tetragonal Sc4GeSe3 [I4/mmm, No. 139] was studied in r2SCAN, where its formation energy equals -1.66 eV per atom.

Within r2SCAN, tetragonal InBe15Si16As32 [I-4, No. 82] is found to have a formation energy of -0.27 eV per atom.

triclinic Sn15Ca16SiO48 [P-1, No. 2] was studied in r²SCANh, where its formation energy equals -2.52 eV per atom.

orthorhombic Bi2O6S [Pnma, No. 62] was studied in r²SCAN+rVV10, where its formation energy equals -1.51 eV per atom.

Within HSE06, NaScP2S6 [Fdd2] is found to have a formation energy of -0.99 eV per atom.

monoclinic calcium aluminum oxide Ca11Al14O32 [C2, No. 5] was studied in r2SCAN, where its formation energy equals -3.30 eV per atom.

γ-WFe2O6 was studied in r2SCAN, where its formation energy equals -1.94 eV per atom.

Within r2SCAN, trigonal RbK3Te2O6 [P-3, No. 147] is found to have a formation energy of -1.64 eV per atom.

Within r2SCAN, orthorhombic cerium copper germanide Ce3Cu4Ge4 [Immm, No. 71] is found to have a formation energy of -0.61 eV per atom.

Within r²SCANh, cubic scandium bismuth oxide Sc3BiO [Pm-3m, No. 221] is found to have a formation energy of -1.42 eV per atom.

monoclinic barium strontium manganese oxide Ba7Sr8MnO16 [C2/m, No. 12] was studied in r²SCAN0, where its formation energy equals -2.75 eV per atom.

Within r2SCAN, InV3O9 [C2/c] is found to have a formation energy of -2.38 eV per atom.

orthorhombic YSBr [Pmmn, No. 59] was studied in r²SCAN+D4, where its formation energy equals -2.32 eV per atom.

monoclinic titanium tin oxide Ti3SnO8 [P2, No. 3] was studied in HSE06, where its formation energy equals -2.79 eV per atom.

trigonal barium titanium vanadium oxide BaTiV2O8 [P-3m1, No. 164] was studied in r2SCAN, where its formation energy equals -2.98 eV per atom.

monoclinic Sn2Cd2SbP3 [C2, No. 5] was studied in r2SCAN, where its formation energy equals -0.13 eV per atom.

PbBi4S7 [C2/m] was studied in r2SCAN, where its formation energy equals -0.45 eV per atom.

Within r2SCAN, tetragonal BeCu2GeS4 [I-42m, No. 121] is found to have a formation energy of -0.59 eV per atom.

Within r2SCAN, tetragonal lutetium bismuth vanadium oxide LuBi15V16O64 [I-4m2, No. 119] (non-spin-polarized) is found to have a formation energy of -2.19 eV per atom.

Within r2SCAN, LiAg3In [R-3m] is found to have a formation energy of -0.13 eV per atom.

tetragonal rubidium copper sulfide RbCu4S3 [P4/mmm, No. 123] was studied in r2SCAN, where its formation energy equals -0.52 eV per atom.

orthorhombic Li-Ca-In compound Li3Ca3In8 [Immm, No. 71] was studied in r²SCAN+rVV10, where its formation energy equals -0.45 eV per atom.

hexagonal Tm-Pt-In compound TmPtIn [P-62m, No. 189] was studied in r2SCAN, where its formation energy equals -1.14 eV per atom.

Within r2SCAN, Fe4Co8GaSi3 [R-3m] is found to have a formation energy of -0.39 eV per atom.